Computed values

[r2SCAN+rVV10] bare TiN(100), reaction MoCp2H2 → C10H11Mo* + H* (by C-H scission, with the H going to the surface's N; MoCp2H2 = bis(cyclopentadienyl)dihydridomolybdenum), 1.16 nm² cell (remark: not checked against measurements): reaction energy (from the separated reactants to the adsorbed products) = -1.12 eV
[optB88-vdW//rev-vdW-DF2] elementary step CH3OH* + I* → CH3O* + HI* on Mo(321) (remark: not checked against measurements): reaction energy (each species adsorbed separately) = 0.70 eV
[rev-vdW-DF2] bond scission of adsorbed CH4 that gives CH3* and H* on ruthenium (0001) (remark: not checked against measurements): reaction energy (each species adsorbed separately) = -0.52 eV
[RPBE//r2SCAN+rVV10] bare rhodium (111) facet, etch step XeF2(g) → F (on 3 Rh) + XeF (on 1 Rh) (XeF2 breaking its Xe-F bond), simulation cell with a 0.99 nm² cross-section parallel to the surface (remark: not checked against measurements; its electronic state is in doubt; r2SCAN+rVV10's magnetism here may be an artefact): reaction energy (from the separated reactants to the product) = -1.13 eV
[r2SCAN+rVV10] bare W(110), reaction MeSH → SMe* + H* (by S-H scission; MeSH = methanethiol), 1.13 nm² cell (remark: not checked against measurements): reaction energy (from the separated reactants to the adsorbed products) = -3.60 eV
[optB88-vdW//rev-vdW-DF2] reaction CoCl* → Co* + Cl* on Si-terminated CoSi2(111) precovered with 16.1 Si per nm², 1.12 nm² of surface per periodic cell (remark: this method puts whole depositions too far uphill): reaction energy (each species adsorbed separately) = 0.08 eV
[HSE06-D3(BJ)//r2SCAN+rVV10] amorphous SiO2 with 4.1 OH per nm², reaction O-H* + Ru(tmm)(CO)3 → O-Ru(CO)3(tmm·H)* (Ru(tmm)(CO)3 = tricarbonyl(trimethylenemethane)ruthenium) at a full inhibitor layer of methanesulfonic acid (bound by MeSO3H + OH* → CH3SO3* + H2O; 3.4 per nm²), less one molecule per cell,, 1.45 nm² cell (remark: not checked against measurements; one patch of a glass that a learned potential made; the slab has a lower form): reaction energy (from the separated reactants to the adsorbed products) = -0.04 eV
[ωB97M-V//r2SCAN+rVV10] biaxially strained H-covered Si(001)-(2×1), ε = −1.5%, reaction SiH2(g) + H* → SiH3* (insertion in a surface bond) at a surface Si atom, cell cross-section 2.29 nm² parallel to the surface (remark: not checked against measurements; a structure isn't fully relaxed): reaction energy (from the separated reactants to the product) = -2.68 eV
[r2SCAN+rVV10] unpassivated (100) surface of germanium with p(2×2)-ordered asymmetric dimers, etch step XeF2(g) → 2 F (each on 1 Ge) + Xe (near the surface, with no covalent bond to it) (XeF2 breaking its Xe-F bond), computational cell spanning 1.28 nm² in the surface plane (remark: not checked against measurements): reaction energy (from the separated reactants to the product) = -6.14 eV
[rev-vdW-DF2] reaction Mo((CH3)3CN)2(N(CH3)2)2(NH3)* → Mo((CH3)3CN)2(N(CH3)2)(NH3)* + N(CH3)2* on Mo/N-terminated β-Mo2N(001) (remark: this method puts whole depositions too far uphill; the program warned about an electronic state): reaction energy (each species adsorbed separately) = -0.38 eV
[RPBE//rev-vdW-DF2] scission of surface-bound SiH3SiHSiH3 into surface-bound SiH3SiH and SiH3 on the Co/Si termination of CoSi(100) (remark: not checked against measurements): reaction energy (each species adsorbed separately) = 0.40 eV
[rev-vdW-DF2] decomposition of adsorbed CH3CH2CH2CH2 to adsorbed CH3CH2CH2CH and adsorbed H on the silicon-terminated (10-11) face of hexagonal MoSi2 (remark: not checked against measurements): reaction energy (each species adsorbed separately) = -0.06 eV
[r2SCAN+rVV10//rev-vdW-DF2] reaction Al(N(CH3)2)2(acac)* → Al(N(CH3)2)(acac)* + N(CH3)2* on Al-terminated θ-CuAl2(001), acac: acetylacetonate (remark: this method puts whole depositions too far uphill): reaction energy (each species adsorbed separately) = -0.03 eV
[rev-vdW-DF2] *SiHN(C(CH3)(NCH3))(CH3) dissociation to *Me-amd + *SiH on the Ni termination of δ-Ni2Si(100) (unit cell with b < a < c), Me-amd: N,N'-dimethylacetamidinate (remark: not checked against measurements): reaction energy (each species adsorbed separately) = 0.26 eV
[optB88-vdW//rev-vdW-DF2] dissociation of adsorbed CH3NCH2 into adsorbed CH3NCH and H on the Al/Co-terminated CoAl(110) surface (remark: not checked against measurements): reaction energy (each species adsorbed separately) = -0.55 eV
[rev-vdW-DF2] Al(CH3)3Cl* -> Al(CH3)3* + Cl* on γ-TiAl(110) with Al termination (remark: this method puts whole depositions too far uphill): reaction energy (each species adsorbed separately) = -0.22 eV